## FeMnPt3Ni (P4mm, no. 99)
r2SCAN results
remark: not the ground state
density of states N(E) averaged over approximately EF ± 0.2 eV: 0.835 states/eV per atom
spin polarization ratio near the Fermi energy: -57.44 %
largest on-site spin moment: 3.896 μ_B

## Ti3Sn (Pm-3m), +1.6% biaxial strain in the (001) plane
vdW-DF2 results
remark: doubtful: the average over energy may be far from the value at the Fermi level itself, and can even change the other way
density of states N(E) averaged over approximately EF ± 0.2 eV: 1.638 states/eV per atom

## VCrPt6 (P4/mmm, no. 123), -1.5% biaxial strain parallel to (001)
r2SCAN results
atomic volume: 14.5 Å^3/atom

## Sc2TaNbO8 (P2, no. 3)
SevenNet-l3i5 (machine-learned potential) results
atomic volume: 12.0 Å^3/atom

## SrCaZr2O6 (I-42m, no. 121)
r2SCAN results
electron effective mass m*: 0.88 m₀

## WGe2 (Fddd, no. 70), at the lattice parameters of TiGe2
PBEsol results
power reflection coefficient at 589 nm: 57.64 %
refractive index at 589 nm: 3.750
589 nm extinction coefficient: 3.585
refractive index at 193 nm: 1.742
193 nm extinction coefficient: 3.572

## WMo3VC5 (Amm2)
PBEsol results
atomic volume: 10.0 Å^3/atom

## CoNi6Sb (P4/mmm, no. 123), +0.5% biaxial strain parallel to (110)
PBEsol results
atomic volume: 11.5 Å^3/atom

## Fe2S3N (Cc)
r2SCAN+rVV10 results
density of states N(E) averaged over approximately EF ± 0.4 eV: 0.183 states/eV per atom
spin polarization ratio near the Fermi energy: -65.03 %
largest on-site spin moment: 0.474 μ_B
total-energy difference E − E(ordered Pm): -24.60 meV/atom

## Mo3Co2Cu3 (R32, no. 155), at the lattice parameters of Mo3Ir2Cu3
r2SCAN results
density of states N(E) averaged over approximately EF ± 0.2 eV: 0.615 states/eV per atom
spin polarization ratio near the Fermi energy: -18.26 %
largest on-site spin moment: 1.470 μ_B

## CaTiCl5 (C2/c, no. 15)
r2SCAN results
remark: doubtful
directional harmonic mean hole mass ⟨1/mh*⟩⁻¹: 4.585 m₀

## low quartz (SiO2), +2.4% shear, axes [11-20] and [0001]
HLE17 results
median energy of optical transitions: 14.83 eV